monoclinic FeInO4 in No. 14 (on the lattice of RuInO4) was studied in r2SCAN meta-GGA, where its electronic density of states near the Fermi level (within about 0.4 eV) equals 0.210 states/eV per atom, its spin polarisation in the vicinity of the Fermi level equals -9.34 % and its largest on-site spin moment equals 2.694 μB.

monoclinic ordered Ge1.25Si1.75C in No. 6 (+2% uniaxial strain along [001], other dimensions held) was studied in GFN1-xTB (tight binding), where its electronic density of states near the Fermi level (within about 0.4 eV) equals 0.090 states/eV per atom.

rhombohedral Au3InSn3 in No. 148 was studied in r2SCAN-L, where its electronic density of states near the Fermi level (within about 0.4 eV) equals 0.423 states/eV per atom.

rhombohedral MnRu2Ga in No. 166 (-0.75% biaxial strain in the (10-10) plane) was studied in DFT (PBEsol), where its electronic density of states near the Fermi level (within about 0.4 eV) equals 0.450 states/eV per atom, its largest on-site spin moment equals 2.497 μB, its E_strained − E_unstrained equals 2.256 meV atom⁻¹ and its mean in-plane normal stress in the tension-positive convention equals -3.796 GPa.